{"compound": "orthorhombic CaIn2O4", "space_group": "Cmcm", "system": "neutral V_O center (next to 2 Ca and 3 In), supercell size: 28 atoms, reference: pure elements", "method": "HSE06", "remark": "doubtful: it includes the strain energy of another functional's geometry", "energy of formation [eV]": 4.60}
{"compound": "In5Ga3Se4S4", "space_group": "P3m1", "system": "neutral Ga vacancy (site 2 of 3), 48-atom cell, from the pure elements", "method": "LDA", "remark": "doubtful: it includes the strain energy of another functional's geometry", "energy of formation [eV]": 3.17}
{"compound": "trigonal Y3NiCu2Al3", "space_group": "P31m", "system": "neutral Cu_Y center, supercell size: 27 atoms, reference: pure elements", "method": "PET-OMAD-S (machine-learned potential)", "energy of formation [eV]": 2.10}
{"compound": "HgZnTe2", "space_group": "Pna21", "system": "neutral Te vacancy (site 1 of 2), 32-atom cell, from the pure elements", "method": "PET-MAD-S 1.6 (machine-learned potential)", "energy of formation [eV]": 2.05}
{"compound": "tetragonal Mn2Pd9Ag", "space_group": "P4/mmm", "system": "neutral Mn_Ag center, supercell size: 48 atoms, reference: pure elements", "method": "r²SCAN", "energy of formation [eV]": -1.21}
{"compound": "tetragonal CaNi4Sb2", "space_group": "P42/mnm", "system": "neutral V_Ni center, supercell size: 28 atoms, reference: pure elements", "method": "MACE-MPA-0 (machine-learned potential)", "energy of formation [eV]": 0.64}
{"compound": "ZrWN2", "space_group": "P-6m2", "system": "neutral W interstitial, 32-atom cell, from the pure elements", "method": "GAM", "remark": "doubtful: it includes the strain energy of another functional's geometry", "energy of formation [eV]": 3.86}
{"compound": "hexagonal CaMg6Cu6", "space_group": "P6/mmm", "system": "neutral Ca_Mg center (14-fold site), supercell size: 39 atoms, reference: pure elements", "method": "LDA", "remark": "doubtful: it includes the strain energy of another functional's geometry", "energy of formation [eV]": -0.02}
{"compound": "tetragonal In6AsSb5", "space_group": "P4mm", "system": "neutral V_In center (next to 2 In and 4 Sb), supercell size: 24 atoms, reference: pure elements", "method": "LDA", "remark": "doubtful: it includes the strain energy of another functional's geometry", "energy of formation [eV]": 0.35}
{"compound": "monoclinic PtZn3", "space_group": "C2/m", "system": "neutral V_Zn center (site 1 of 3), in the platinum-rich limit, using a cell of 32 atoms", "method": "PBEsol", "energy of formation [eV]": 0.31}
{"compound": "orthorhombic La4PdAg3", "space_group": "Pmm2", "system": "neutral La_i center, supercell size: 32 atoms, reference: pure elements", "method": "PBEsol", "energy of formation [eV]": 1.40}
{"compound": "Sr2Cu2ZrSe5", "space_group": "C2/m", "system": "neutral Cu vacancy, 30-atom cell, from the pure elements", "method": "HSE06", "remark": "doubtful: it includes the strain energy of another functional's geometry", "energy of formation [eV]": 1.20}
{"compound": "Sc3Ru2Ir", "space_group": "P4/mmm", "system": "neutral Ru vacancy, 24-atom cell, from the pure elements", "method": "PET-OMat-S (machine-learned potential)", "energy of formation [eV]": 0.93}
{"compound": "In2Ga2P3As", "space_group": "Amm2", "system": "neutral P-on-In antisite, 32-atom cell, from the pure elements", "method": "LDA", "remark": "doubtful: it includes the strain energy of another functional's geometry", "energy of formation [eV]": 2.28}
{"compound": "monoclinic ordered Cd0.8Zn0.2Se0.2Te0.8", "space_group": "Cm", "system": "neutral V_Te center (site 3 of 4), supercell size: 30 atoms, reference: pure elements", "method": "LDA", "remark": "doubtful: it includes the strain energy of another functional's geometry", "energy of formation [eV]": 3.27}
{"compound": "tetragonal ScTiPd2", "space_group": "P4/mmm", "system": "neutral Ti_Sc center, supercell size: 32 atoms, reference: pure elements", "method": "HSE06", "remark": "doubtful: it includes the strain energy of another functional's geometry", "energy of formation [eV]": 1.12}
{"compound": "trigonal Hf3Se2Te4", "space_group": "P3m1", "system": "neutral Te_Se center (site 2 of 2), supercell size: 36 atoms, reference: pure elements", "method": "rev-vdW-DF2", "energy of formation [eV]": 0.80}
{"compound": "LaAg6Al2", "space_group": "P4/mmm", "system": "neutral La vacancy, 36-atom cell, from the pure elements", "method": "MACE-MPA-0 (machine-learned potential)", "energy of formation [eV]": 3.76}
{"compound": "Li2SnS3", "space_group": "C2/c", "system": "neutral S interstitial, 24-atom cell, from the pure elements", "method": "BEEF-vdW", "remark": "doubtful: it includes the strain energy of another functional's geometry", "energy of formation [eV]": 1.20}
{"compound": "tetragonal Zr4Ru", "space_group": "I4/m", "system": "neutral V_Zr center, in the ruthenium-rich limit, using a cell of 25 atoms", "method": "HSE06", "remark": "doubtful: it includes the strain energy of another functional's geometry", "energy of formation [eV]": 2.15}
{"compound": "cubic CsTe2O6", "space_group": "Fd-3m", "system": "neutral N_i center, supercell size: 36 atoms, reference: pure elements", "method": "PBEsol", "energy of formation [eV]": 2.54}
{"compound": "tetragonal ordered InP0.25As0.5Sb0.25", "space_group": "I-4", "system": "neutral As_Sb center, supercell size: 32 atoms, reference: pure elements", "method": "r2SCAN+D4", "remark": "doubtful: it includes the strain energy of another functional's geometry", "energy of formation [eV]": -0.34}
{"compound": "monoclinic ordered Ga1.5Al0.5NAs", "space_group": "Pm", "system": "neutral Al_As center (next to 4 Ga), supercell size: 32 atoms, reference: pure elements", "method": "PBEsol", "energy of formation [eV]": -0.57}
{"compound": "Pd3Sn2S2", "space_group": "I213", "system": "neutral Sn-on-S antisite, 28-atom cell, from the pure elements", "method": "r2SCAN+D3(BJ)", "energy of formation [eV]": 0.89}
{"compound": "orthorhombic ordered CdS0.25Se0.75", "space_group": "Pmm2", "system": "neutral S_Se center (site 2 of 2), supercell size: 32 atoms, reference: pure elements", "method": "HSE06", "remark": "doubtful: it includes the strain energy of another functional's geometry", "energy of formation [eV]": -0.01}
{"compound": "tetragonal Mo6PtNi", "space_group": "P4/mmm", "system": "neutral V_Ni center, supercell size: 32 atoms, reference: pure elements", "method": "r²SCAN", "energy of formation [eV]": 2.91}
{"compound": "orthorhombic ordered Si0.5Ge0.25Sn0.25", "space_group": "Ama2", "system": "neutral V_Si center (next to 1 Ge and 3 Si), supercell size: 32 atoms, reference: pure elements", "method": "r2SCAN+SOC", "remark": "doubtful: it includes the strain energy of another functional's geometry", "energy of formation [eV]": -0.20}
{"compound": "rhombohedral ScBiO3", "space_group": "R-3", "system": "neutral Bi_Sc center, supercell size: 30 atoms, reference: pure elements", "method": "vdW-DF3-opt2", "energy of formation [eV]": 6.38}
{"compound": "Cs3MnCl5", "space_group": "I4/mcm", "system": "neutral Cs vacancy (10-fold site), 36-atom cell, from the pure elements", "method": "r²SCAN", "energy of formation [eV]": 4.96}
{"compound": "BiGaSnTe", "space_group": "R3m", "system": "neutral Bi vacancy, 28-atom cell, from the pure elements", "method": "vdW-DF-cx", "remark": "doubtful: it includes the strain energy of another functional's geometry", "energy of formation [eV]": 0.31}
{"compound": "triclinic SnGe5", "space_group": "P1", "system": "neutral V_Ge center (site 9 of 10), in the germanium-rich limit, using a cell of 36 atoms", "method": "optPBE-vdW", "remark": "doubtful: it includes the strain energy of another functional's geometry", "energy of formation [eV]": 0.78}
{"compound": "rhombohedral Ti2AlN", "space_group": "R3m", "system": "neutral V_Ti center (site 1 of 2), supercell size: 28 atoms, reference: pure elements", "method": "optB88-vdW", "remark": "doubtful: it includes the strain energy of another functional's geometry", "energy of formation [eV]": 3.50}